DFT results

| Formula | System | Functional | Remark | Result |
|---|---|---|---|---|
| activated complex for boron diffusion into the silicon-terminated (10-12) face of NbSi2 | 1.0 boron atoms nm⁻², on the path linking the energetically preferred shallow (≤ 2.15 Å) and deeper (2.15–4.3 Å) subsurface positions | rev-vdW-DF2 | the saddle leads to a state with a displaced host atom | vertical offset of B above the highest atoms of the clean substrate -1.43 Å; closest boron–silicon contact distance 1.94 Å; closest boron–niobium contact distance 2.28 Å; Bader effective charge of B -1.51 e |
| subsurface boron occupying an interstitial position in Si-terminated ZrSi2(021) | c < a < b axes, B loading 1.6 atoms/nm², preferred subsurface site, 2.58–5.16 Å deep | rev-vdW-DF2 | metastable, as a structure with a displaced host atom lies lower | vertical offset of B above the highest atoms of the clean substrate -5.78 Å; closest boron–silicon contact distance 2.04 Å; Bader effective charge of B -1.25 e |